First-principles data

1. a-MoO$_3$ with 4.1 OH/nm² (Mo native oxide model), reaction Ru(tmm)(CO)3 → Ru(tmm)(CO)2* + CO (Ru(tmm)(CO)3 = tricarbonyl(trimethylenemethane)ruthenium) at a full inhibitor layer of bis(dimethylamino)dimethylsilane (bound by SiMe2(NMe2)2 + H* → SiC4H12N* + C2H7N; 2.0 per nm²), surface cell area 1.46 nm²: rev-vdW-DF2//r2SCAN+rVV10 (remark: not checked against measurements; a structure isn't fully relaxed; from a constrained structure, not a true saddle; one patch of a glass that a learned potential made) transition-state energy relative to the separated reactants 1.57 eV, ΔE‡ (from the adsorbed state) 2.01 eV, ΔE‡ shift of the TS level by the inhibitor (inhibited − uninhibited, best site on each) 0.71 eV
2. clean (0001) surface of ruthenium, reaction [C8H17S]* + HfCp(NMe2)3 → NMe2* + [C8H17S]Hf(C5H5)(NMe2)2 (HfCp(NMe2)3 = (cyclopentadienyl)tris(dimethylamido)hafnium) at a full inhibitor layer of 1-octanethiol (bound by OctSH → C8H17S* + ½ H2; 5.7 per nm²), less one molecule per cell,, surface cell area 1.57 nm²: optB88-vdW//r2SCAN+rVV10 (remark: not checked against measurements; from a constrained structure, not a true saddle; the reference layer relaxed to a lower form) transition-state energy relative to the separated reactants 5.19 eV, ΔE‡ (from the adsorbed state) 6.00 eV
3. bare W(110), reaction Mo(NtBu)2(NMe2)2 → Mo(NtBu)(NMe2)2* + NtBu* (Mo(NtBu)2(NMe2)2 = bis(tert-butylimido)bis(dimethylamido)molybdenum) at a full inhibitor layer of aniline (bound by aniline → C6H6N* + ½ H2; 2.7 per nm²), 1.48 nm² cell: rev-vdW-DF2//r2SCAN+rVV10 (remark: not checked against measurements; from a constrained structure, not a true saddle) transition-state energy relative to the separated reactants 4.24 eV, ΔE‡ (from the adsorbed state) 5.15 eV, ΔE‡ shift of the TS level by the inhibitor (inhibited − uninhibited, best site on each) 8.69 eV
4. a-HfO$_2$ (6.7 OH/nm²), reaction Hf(NMe2)4 → HfC8H24N4(H)* (in which the surface's O-H bond parts, with what it took from the surface in brackets; Hf(NMe2)4 = tetrakis(dimethylamido)hafnium) at a full inhibitor layer of butyl(dimethylamino)dimethylsilane (bound by SiMe2(nBu)(NMe2) + H* → SiC6H15* + C2H7N; 2.5 per nm²), surface cell area 1.19 nm²: ωB97M-V//r2SCAN+rVV10 (remark: not checked against measurements; one patch of a glass that a learned potential made) transition-state energy relative to the separated reactants 0.50 eV, ΔE‡ (from the adsorbed state) 1.35 eV
5. wurtzite ZnO(0001) surface hydroxylated with 5.6 OH/nm² at bridging sites, reaction Ru(tmm)(CO)3 → RuC7H6O3* (in which the surface's O-H bond parts; Ru(tmm)(CO)3 = tricarbonyl(trimethylenemethane)ruthenium) at a full inhibitor layer of (dimethylamino)trimethylsilane (bound by SiMe3(NMe2) + H* → SiC3H9* + C2H7N; 2.8 per nm²), surface cell area 1.44 nm²: HSE06-D3(BJ)//r2SCAN+rVV10 (remark: not checked against measurements; the polar slab has an unscreened field) transition-state energy relative to the separated reactants 1.44 eV, ΔE‡ (from the adsorbed state) 1.85 eV, reaction energy from the separated reactants to the adsorbed products 0.98 eV
6. bare TiN(100), reaction MoO2Cl2 → MoO2Cl* + Cl* at a full inhibitor layer of butanoic acid (bound by nPrCOOH → C4H7O2* + ½ H2; 5.6 per nm²), 1.78 nm² cell: rev-vdW-DF2//r2SCAN+rVV10 (remark: not checked against measurements; from a constrained structure, not a true saddle; its electronic state is in doubt) transition-state energy relative to the separated reactants 2.77 eV, ΔE‡ shift of the TS level by the inhibitor (inhibited − uninhibited, best site on each) 6.02 eV
7. a-SiO$_2$ (4.1 OH/nm²), reaction [C6H5O3P]H* + MoO2Cl2 → [C6H5O3P]MoO2Cl* + HCl at a full inhibitor layer of phenylphosphonic acid (bound by PhPO3H2 + OH* → PC6H6O3* + H2O; 3.4 per nm²), surface cell area 1.45 nm²: optB88-vdW//r2SCAN+rVV10 (remark: not checked against measurements; one patch of a glass that a learned potential made; the slab has a lower form) transition-state energy relative to the separated reactants -0.06 eV, ΔE‡ (from the adsorbed state) 1.10 eV, reaction energy from the separated reactants to the separated products -0.43 eV
8. hydroxylated (0001) face of hexagonal La$_2$O$_3$ at an areal OH density of 10.0 nm⁻², reaction O-H* + MoCl5 → O-MoCl4* + HCl at a full inhibitor layer of aniline (bound by aniline + OH* → C6H6N* + H2O; 3.3 per nm²), surface cell area 1.20 nm²: rev-vdW-DF2//r2SCAN+rVV10 (remark: not checked against measurements; a surface atom is drawn up, over an unknown barrier; from a constrained structure, not a true saddle; the reference layer relaxed to a lower form; the slab has a lower form; the surface has many forms, and lower ones may exist; the true top may be higher) transition-state energy relative to the separated reactants 0.34 eV, ΔE‡ shift of the TS level by the inhibitor (inhibited − uninhibited, best site on each) 3.63 eV
9. clean (111) surface of copper, reaction [C4H9S]* + SiH3(NSi2H6) → NSi2H6* + [C4H9S]SiH3 at a full inhibitor layer of butanethiol (bound by BuSH → C4H9S* + ½ H2; 6.1 per nm²), less one molecule per cell,, surface cell area 1.48 nm²: r2SCAN+rVV10 (remark: not checked against measurements; an unconfirmed saddle; other bonds change too) transition-state energy relative to the separated reactants 1.55 eV, ΔE‡ (from the adsorbed state) 2.02 eV
10. clean (0001) surface of cobalt, reaction C4H7O* + H2O → butanal + OH* at a full inhibitor layer of butanal (bound by butanal → C4H7O* + ½ H2; 6.1 per nm²), surface cell area 1.47 nm²: RPBE//r2SCAN+rVV10 (remark: r2SCAN+rVV10 missed its lab check on layers' densities and losses; a higher saddle may lie on the way) transition-state energy relative to the separated reactants 2.25 eV, largest barrier from a minimum on the path itself 0.86 eV
11. disordered RuO$_2$ layer on Ru(0001), with 3.8 OH per nm² (a model of ruthenium's native oxide), reaction [C4H11O3P]* + Ru(tmm)(CO)3 → [C4H11O3P]Ru(tmm)(CO)2* + CO (Ru(tmm)(CO)3 = tricarbonyl(trimethylenemethane)ruthenium) at a full inhibitor layer of butylphosphonic acid (bound by BuPO3H2 + OH* → PC4H10O3* + H2O; 3.8 per nm²), surface cell area 1.57 nm²: r2SCAN+rVV10 (remark: not checked against measurements; one patch of a glass that a learned potential made) transition-state energy relative to the separated reactants 0.99 eV, ΔE‡ (from the adsorbed state) 1.71 eV, reaction energy from the separated reactants to the adsorbed products 0.38 eV, reaction energy from the separated reactants to the separated products 0.77 eV
12. H-passivated Si(100)-2×1 with each dimer atom bonded to one H, reaction Si-H* + Ru(dmpd)2 → Si-Ru(dmpd)* + Hdmpd (with further changes of bonds; Ru(dmpd)2 = bis(2,4-dimethylpentadienyl)ruthenium), surface cell area 1.18 nm²: HSE06-D3(BJ)//r2SCAN+rVV10 with a ωB97M-V cluster correction (remark: r2SCAN+rVV10 missed its lab check on barriers; a lower path may exist; crowded by its periodic images; the saddle may be that of another motion) transition-state energy relative to the separated reactants 1.01 eV
13. amorphous Si3N4 with 4.3 NH2 and 4.3 NH per nm², reaction N-H* + Ru(EtCp)2 → N-Ru(EtCp)* + EtCpH (Ru(EtCp)2 = bis(ethylcyclopentadienyl)ruthenium) at a full inhibitor layer of (3-aminopropyl)triethoxysilane (bound by APTES → SiC9H22NO3* + H*; 1.7 per nm²), 1.16 nm² cell: ωB97M-V//r2SCAN+rVV10 (remark: not checked against measurements; an unconfirmed saddle; its edge-sharing tetrahedra may be unusually reactive; one patch of a glass that a learned potential made; the reference layer relaxed to a lower form; the slab has a lower form) transition-state energy relative to the separated reactants 2.29 eV, ΔE‡ (from the adsorbed state) 3.39 eV, ΔE‡ shift of the TS level by the inhibitor (inhibited − uninhibited, best site on each) 0.30 eV
14. bare NiAl(110), reaction Ru(tmm)(CO)3 → Ru(CO)3* + tmm* (Ru(tmm)(CO)3 = tricarbonyl(trimethylenemethane)ruthenium), 0.92 nm² cell: rev-vdW-DF2//r2SCAN+rVV10 (remark: r2SCAN+rVV10 missed its lab check on barriers; a higher saddle may lie on the way; the saddle covers only part of the step; the saddle may be that of another motion) transition-state energy relative to the separated reactants -0.67 eV
15. clean (110) surface of molybdenum, reaction Ru(cymene)(chd) → Ru(cymene)* + chd* (Ru(cymene)(chd) = (1,3-cyclohexadiene)(p-cymene)ruthenium), surface cell area 1.12 nm²: r2SCAN+rVV10 (remark: this method missed its lab check on barriers; a higher saddle may lie on the way; crowded by its periodic images) transition-state energy relative to the separated reactants -3.32 eV
16. clean NiSi(010) (Pnma setting, b the shortest axis), reaction [C4H9S]* + MoO2Cl2 → Cl* + [C4H9S]MoO2Cl at a full inhibitor layer of butanethiol (bound by BuSH → C4H9S* + H*; 4.4 per nm²), surface cell area 1.13 nm²: rev-vdW-DF2//r2SCAN+rVV10 (remark: not checked against measurements; from a constrained structure, not a true saddle; the products lie above the transition state; the slab has a lower form; the top is only an upper limit; the top may be a constrained point on the way into the layer) transition-state energy relative to the separated reactants -0.15 eV